When the reaction O-SiHMe2* + H2O → O-SiMe2(OH)* + H2 (co-reactant's ligand exchange; following O-H* + SiH2Me2 → O-SiHMe2* + H2; the grafted Si is bonded to one O of the surface) on α-cristobalite SiO2(101) with a single-silanol density of 4.9 nm⁻² (1.63 nm² cell) is calculated with r²SCAN+rVV10, the lower bound on the magnitude of the unstable-mode frequency at the transition state is 478 cm⁻¹. When the etch step *Ta + *OH + HCl(g) + H2O(g) → *Ta-Cl + H2O(g) + H2O(g) (HCl turning OH into H2O, with H2O as the proton's relay) on a-Ta2O5 surface with OH coverage of 4.7 nm⁻² (at a site with one Ta that starts bonded to O at 1.90, O at 1.90, O at 1.90, O at 2.04, O at 2.09 and O at 2.10 Å, 1.27 nm² cell) is calculated with r²SCAN+rVV10 (remark: one patch of a glass that a learned potential made; the saddle covers only a later part of the step; the surface is metastable, as it has a lower form; so low a frequency is only rough), the lower bound on the wavenumber of the unstable (imaginary) mode at the TS is 66 cm⁻¹. When the etch step (*Ge)2(*GeH)Ge(CH3) + HF(g) → (*Ge)2GeF(CH3) + *GeH2 (HF breaking the Ge-Ge dimer bond) on Ge(100)-(2×1), with one H on each dimer atom (1.28 nm² cell) is calculated with r²SCAN+rVV10 (remark: so low a frequency is only rough), the lower bound on the wavenumber of the unstable (imaginary) mode at the TS is 178 cm⁻¹. When the reaction ZrCl4 → ZrCl3* + Cl* (dissociative adsorption) on bare amorphous InGaZnO4 (1.16 nm² cell) is calculated with r²SCAN+rVV10 (remark: one patch of a glass that a learned potential made; so low a frequency is only rough), the lower bound on the magnitude of the unstable-mode frequency at the transition state is 77 cm⁻¹. We ran r²SCAN+rVV10 on the etch step (*Si)2(*SiH)SiBr + Br2(g) → (*Si)2SiBr2 + *SiHBr (Br2 breaking the Si-Si dimer bond) on Si(100)-(2×1), with one H on each dimer atom (1.18 nm² cell) (remark: so low a frequency is only rough) and found that its lower bound on the wavenumber of the unstable (imaginary) mode at the TS is 60 cm⁻¹. When the reaction O-Zr(NEtMe)3* + H2O → O-Zr(NEtMe)2(OH)* + HNEtMe (co-reactant's ligand exchange; following O-H* + Zr(NEtMe)4 → O-Zr(NEtMe)3* + HNEtMe; the grafted Zr is bonded to one O and two OH of the surface) on (0001) surface of α-Al2O3, hydroxylated with 15.3 bridging OH per nm² (1.37 nm² cell) is calculated with r²SCAN+rVV10 (remark: the saddle covers only part of the step; so low a frequency is only rough), the lower bound on the magnitude of the unstable-mode frequency at the transition state is 68 cm⁻¹. We ran r²SCAN+rVV10 on the reaction O-H* + WF6 → O-WF5* + HF (first ligand exchange) on hydroxylated m-HfO2(-111) with 2.3 terminal OH, 2.3 bridging OH and 2.3 H2O per nm² (1.31 nm² cell) (remark: so low a frequency is only rough) and found that its lower bound on the magnitude of the unstable-mode frequency at the transition state is 75 cm⁻¹.